Sn2LaCsO6 in No. 123, uniaxial [001] strain of -1.5% / r2SCAN+rVV10 (remark: doubtful) / hole mass (harmonic mean over directions): 1.907 m_e
Si2PN3 in No. 4 / DFT-PBEsol / hole mass (harmonic mean over directions): 0.756 m_e / median energy of the optical transitions: 5.890 eV
TiZrK2O6 in No. 8, +1.6% [100] uniaxial strain, lateral dimensions fixed / r2SCAN+rVV10 (remark: doubtful) / hole mass (harmonic mean over directions): 4.553 m_e
Pb2GeO4 in No. 14 / DFT-r2SCAN / hole mass (harmonic mean over directions): 1.788 m_e
NbTaCs6Te8 in No. 215 / SCAN / hole mass (harmonic mean over directions): 1.119 m_e
Fr2AsOF5 in No. 107, at a pressure of 3 GPa / DFT-r2SCAN (remark: doubtful) / hole mass (harmonic mean over directions): 2.014 m_e
CrLi2Br4 in No. 12, (010) in-plane biaxial strain of -0.8% / DFT-PBEsol (remark: doubtful: the gap is so narrow that the bands may be inverted) / hole mass (harmonic mean over directions): 2.996 m_e
BiLuC3N6 in No. 146, (0001) in-plane biaxial strain of +1% / DFT-HSE06 (remark: doubtful) / hole mass (harmonic mean over directions): 2.461 m_e
tetragonal TiCaO3 in No. 140, uniaxial [110] strain of -0.75% / r2SCAN+D3(BJ) (remark: doubtful) / hole mass (harmonic mean over directions): 1.917 m_e
double perovskite NbLaCa2O6, +1% [001] uniaxial strain, lateral dimensions fixed / DFT-PBEsol (remark: doubtful) / hole mass (harmonic mean over directions): 3.435 m_e
C16H16N2Te4 in P-1 / DFT (LDA) (remark: doubtful) / hole mass (harmonic mean over directions): 1.569 m_e
Y2SSe2 in No. 160 / vdW-DF2 / hole mass (harmonic mean over directions): 1.111 m_e / shear modulus (Hill average): 13.83 GPa / Young's modulus (Hill average): 35.72 GPa / elastic constant C11: 82.52 GPa / elastic constant C12: 24.99 GPa
SO2 in No. 41, at a pressure of 2 GPa / DFT-r2SCAN / hole mass (harmonic mean over directions): 1.693 m_e
Zn2MgCl6 in No. 12, (001) in-plane biaxial strain of -2.25% / r2SCAN+rVV10 / hole mass (harmonic mean over directions): 1.071 m_e / energy relative to the unstrained cell: 3.987 meV/atom / mean in-plane stress, positive in tension: -1.327 GPa
Li2K2SeTe in No. 99 / DFT-r2SCAN (remark: doubtful: two programs disagree under PBEsol) / hole mass (harmonic mean over directions): 0.789 m_e
InGaSc5Sb7 in R3m / DFT-PBEsol (remark: doubtful: the gap is so narrow that the bands may be inverted) / hole mass (harmonic mean over directions): 0.230 m_e
Pb3SnK4Br12 in No. 87 / DFT-r2SCAN / hole mass (harmonic mean over directions): 0.237 m_e
CSe2 in No. 64 / rVV10 / hole mass (harmonic mean over directions): 0.631 m_e
InBN2 in No. 160 / TASK / hole mass (harmonic mean over directions): 0.417 m_e
ZrSi5N8 in No. 216 / GLLB-SC / hole mass (harmonic mean over directions): 1.794 m_e
C2H6Zn in No. 14, at a pressure of 4 GPa / r2SCAN+D4 (remark: doubtful) / hole mass (harmonic mean over directions): 1.561 m_e
C6H21AlN3P in Cc / rVV10 (remark: doubtful) / hole mass (harmonic mean over directions): 5.405 m_e
rosiaite (PbSb2O6), (0001) in-plane biaxial strain of -1.5% / DFT (LDA) / hole mass (harmonic mean over directions): 0.626 m_e / energy relative to the unstrained cell: 5.559 meV/atom / mean in-plane stress, positive in tension: -4.184 GPa
ordered Sc0.2Al0.8N in No. 71, (001) in-plane biaxial strain of -1.2% / LAK / hole mass (harmonic mean over directions): 0.516 m_e / energy relative to the unstrained cell: 5.180 meV/atom / mean in-plane stress, positive in tension: -8.012 GPa
RbGeCl3 in No. 38 / DFT-PBEsol / hole mass (harmonic mean over directions): 0.089 m_e / energy relative to the R-3 structure: -30.65 meV/atom
AuKSe2O8 in No. 2 / WC (remark: doubtful) / hole mass (harmonic mean over directions): 4.244 m_e
orthorhombic SrSnO3 in Pnma, +1.8% shear strain between [001] and [010] / DFT-r2SCAN / hole mass (harmonic mean over directions): 1.866 m_e / energy relative to the unstrained cell: 1.195 meV/atom / shear stress: 1.605 GPa
C2N2Te2 in No. 19, at a pressure of 1 GPa / r2SCAN+D3(BJ) (remark: doubtful) / hole mass (harmonic mean over directions): 2.575 m_e
cubic SnK2Br6 in No. 225 / DFT-PBEsol (remark: doubtful) / hole mass (harmonic mean over directions): 1.028 m_e
LuNa3Cl6 in No. 146 / DFT-PBEsol / hole mass (harmonic mean over directions): 1.357 m_e
Zn2Mg2Se3Te in No. 5 / DFT-PBEsol / hole mass (harmonic mean over directions): 0.386 m_e
SnTiLi8O8 in No. 38 / mBJ (remark: doubtful) / hole mass (harmonic mean over directions): 2.181 m_e